| formula | space group | case | theory | remark | result |
|---|---|---|---|---|---|
| chromium gold gallium carbide Cr$_4$AuGaC$_2$ | No. 187 | - | GAM | - | DOS within ~0.4 eV of E$_F$ 1.011 states/eV per atom |
| Ca-Mg-Sn compound CaMg$_4$Sn$_3$ | No. 123 | Cd$_\text{Mg}$ defect, 25% Cd | DFT-LDA | - | DOS within ~0.4 eV of E$_F$ 0.305 states/eV per atom |
| calcium nickel ruthenium oxide CaNi$_2$RuO$_6$ | No. 146 | neutral He$_\text{i}$ defect, 40-atom cell | r²SCAN | doubtful | DOS within ~0.4 eV of E$_F$ 0.226 states/eV per atom; spin polarization near E$_F$ 21.10 %; M$_{tot}$ per cell 24 Bohr magnetons |
| GaB$_2$As$_2$Sb | No. 8 | neutral F$_\text{i}$ defect, 30-atom cell | GGA-PBEsol | - | DOS within ~0.4 eV of E$_F$ 0.142 states/eV per atom |
| Ta-Nb-W compound TaNb$_2$W$_3$ | No. 10 | - | WC | - | DOS within ~0.4 eV of E$_F$ 0.734 states/eV per atom |
| magnesium copper arsenide MgCuAs | No. 156 | neutral V$_\text{As}$ defect (next to 6 Cu and 1 Mg), 54-atom cell | r²SCAN | doubtful: the average over energy may be far from the value at the Fermi level itself, and can even change the other way | DOS within ~0.4 eV of E$_F$ 0.130 states/eV per atom |
| Nb-Zn-Ga compound NbZn$_2$Ga | No. 123 | neutral V$_\text{Nb}$ defect, 32-atom cell | r²SCAN | - | DOS within ~0.4 eV of E$_F$ 0.211 states/eV per atom |
| L12 Rh$_3$Ta | No. 221 | Al$_\text{Rh}$ defect, 16.7% Al | HSEsol | - | DOS within ~0.4 eV of E$_F$ 0.327 states/eV per atom |
| calcium ruthenium iridium silicide Ca$_2$RuIr$_3$Si$_4$ | No. 115 | - | r2SCAN+SOC | - | DOS within ~0.4 eV of E$_F$ 0.427 states/eV per atom |
| vanadium ruthenium silicide VRu$_4$Si$_3$ | No. 123 | - | OFR2 | - | DOS within ~0.4 eV of E$_F$ 0.443 states/eV per atom; spin polarization near E$_F$ 63.90 %; largest on-site spin moment 0.980 Bohr magnetons |
| platinum palladium boride Pt$_6$Pd$_2$B | No. 225 | Al$_\text{Pt}$ defect, 1 in 24 | GGA-PBEsol | - | DOS within ~0.4 eV of E$_F$ 1.074 states/eV per atom |
| Sc-V-Ir compound ScV$_3$Ir$_{12}$ | No. 229 | - | SOGGA | - | DOS within ~0.4 eV of E$_F$ 0.622 states/eV per atom; excess enthalpy over a mechanical mixture of Pm$\bar{3}$m VIr$_3$ and Pm$\bar{3}$m ScIr$_3$ -20.51 meV per atom |
| Sn5HgSe6 | C2/m | Bi substituting for Sn (site 1 of 3), 1 in 15 | GGA-PBEsol | - | DOS within ~0.4 eV of E$_F$ 0.285 states/eV per atom |
| La4RhPd | P4/mcc | - | HSE | - | DOS within ~0.4 eV of E$_F$ 0.925 states/eV per atom |
| La-Al-Sn compound La$_9$AlSn$_2$ | No. 123 | Bi$_\text{Sn}$ defect, 1 in 4 | MS-B86bl | - | DOS within ~0.4 eV of E$_F$ 1.175 states/eV per atom |
| Ni-Cu-Ga compound Ni$_5$Cu$_2$Ga | No. 139 | neutral V$_\text{Ni}$ defect (next to 4 Ga and 8 Ni), 32-atom cell | r2SCAN+rVV10 | - | DOS within ~0.4 eV of E$_F$ 0.826 states/eV per atom; spin polarization near E$_F$ -38.54 %; M$_{tot}$ per cell 5.418 Bohr magnetons; largest on-site spin moment 0.552 Bohr magnetons |
| Rb2VF5 | Immm | - | GGA-PBEsol | - | DOS within ~0.4 eV of E$_F$ 0.417 states/eV per atom; spin polarization near E$_F$ 100 %; largest on-site spin moment 1.498 Bohr magnetons |
| tantalum tungsten telluride Ta$_4$WTe$_{10}$ | No. 8 | neutral V$_\text{Te}$ defect (site 2 of 10), 45-atom cell | rVV10 | - | DOS within ~0.4 eV of E$_F$ 0.570 states/eV per atom |
| Mo-Ru-Co compound MoRu$_{10}$Co | No. 148 | Ir$_\text{Co}$ defect, 1 in 4 | HSE | - | DOS within ~0.4 eV of E$_F$ 0.802 states/eV per atom |
| monoclinic Nb$_6$C$_5$ | - | Pb$_\text{Nb}$ defect (site 2 of 2), 1 in 18 | r2SCAN+SOC | - | DOS within ~0.4 eV of E$_F$ 0.347 states/eV per atom |
| niobium boride Nb$_3$B$_4$ | No. 12 | vanadium at the Nb position (7-fold site), 1 in 15 | r²SCAN | - | DOS within ~0.4 eV of E$_F$ 0.298 states/eV per atom |
| θ-TaN | No. 187 | B$_\text{N}$ defect, 1 in 18 | r²SCAN | - | DOS within ~0.4 eV of E$_F$ 0.271 states/eV per atom |
| MnIr11Sn12 | P-31m | - | MS2 | - | DOS within ~0.4 eV of E$_F$ 0.467 states/eV per atom; spin polarization near E$_F$ -9.56 %; largest on-site spin moment 3.737 Bohr magnetons |
| ordered Zr$_{0.8}$Ti$_{0.2}$N | No. 87 | - | HSE | - | DOS within ~0.4 eV of E$_F$ 0.320 states/eV per atom |